compound  case  functional  remark  result
Σ29 (520)[001] symmetric tilt grain boundary in CsCl-type RuAl  -  r2SCAN + Landauer transport  this method missed its lab check on pure metals' clean boundaries; a lower structure may exist  specific resistance 2.38 fΩ m²; average reflection probability R 75.9 %; Landauer conductance per unit cross-sectional area 0.3185 ×10¹⁵ S/m²
the fcc Ir(111) / 4 atomic planes of hcp Ru(0001) / fcc Ir(111) junction  listed from the bottom up, strained by up to 0.4%, close-packed rows parallel, the two leads aligned  LAK + Landauer transport  the same calculation in r2SCAN missed its lab check on sharp joins of pure metals; an idealized interface  specific resistance 0.386 fΩ m²; average reflection probability R 41.6 %; Landauer conductance per unit cross-sectional area 1.079 ×10¹⁵ S/m²
Σ67 (337)[1-10] symmetric tilt grain boundary in fcc Rh  -  r2SCAN + Landauer transport  this method missed its lab check; a lower structure may exist  specific resistance 0.303 fΩ m²; average reflection probability R 41.5 %; Landauer conductance per unit cross-sectional area 1.371 ×10¹⁵ S/m²
(11-28)[1-100] symmetric tilt grain boundary of hcp Ru  -  PBEsol + Landauer transport  the same calculation in r2SCAN missed its lab check  specific resistance 0.735 fΩ m²; average reflection probability R 56.1 %; Landauer conductance per unit cross-sectional area 0.7634 ×10¹⁵ S/m²
W(110)/IrAl(110) interface (bcc W, CsCl-type IrAl)  ordered bottom → top, 4:2 lateral supercell, strained ≤2.9%, close-packed directions in parallel  PBEsol+SOC + Landauer transport  the same calculation in r2SCAN missed its lab check on sharp joins of pure metals; an idealized interface  specific resistance 11.0 fΩ m²; mean electron reflectance for upward incidence from the lower W 91.0 %; mean electron reflection probability for incidence from the upper IrAl 74.3 %; Landauer conductance per unit cross-sectional area 0.07546 ×10¹⁵ S/m²
asymmetric 27.8° grain boundary (2 -8 7)/(-10 4 1) (Σ13) in fcc Ir  -  PBEsol+SOC + Landauer transport  the same calculation in r2SCAN missed its lab check  specific resistance 0.570 fΩ m²; electron reflection coefficient R (mean), (2 -8 7) side incidence 52.0 %; electron reflection coefficient R (mean), (-10 4 1) side incidence 52.8 %; Landauer conductance per unit cross-sectional area 0.9196 ×10¹⁵ S/m²
the asymmetric 21.8° grain boundary (1 -5 3)/(1 -17 5) (Σ21) in fcc Al  -  r2SCAN + Landauer transport  this method missed its lab check  specific resistance 0.321 fΩ m²; electron reflection coefficient R (mean), (1 -5 3) side incidence 30.6 %; electron reflection coefficient R (mean), (1 -17 5) side incidence 32.1 %; Landauer conductance per unit cross-sectional area 0.9761 ×10¹⁵ S/m²
Σ13(431)[-111] symmetric tilt GB in fcc Cu  -  r2SCAN + Landauer transport  this method missed its lab check  specific resistance 0.142 fΩ m²; average reflection probability R 14.1 %; Landauer conductance per unit cross-sectional area 0.9939 ×10¹⁵ S/m²